Calculated properties

Formula & Case & Functional & Result \\
\hline
SiH3CH3 adsorbed on the Si-precovered (2.6 nm⁻²), Ni/Si-terminated (111) surface of NiSi & A = 1.16 nm² & rev-vdW-DF2 & intramolecular C–H bond length of the adsorbed species 1.10 Å; intramolecular C–Si bond length of the adsorbed species 1.88 Å; longest Si-H bond length in the adsorbate 1.50 Å \\
CH3F adsorbed on Si-terminated Mo5Si3(110) & - & rev-vdW-DF2 & intramolecular C–H bond length of the adsorbed species 1.10 Å; intramolecular C–F bond length of the adsorbed species 1.41 Å \\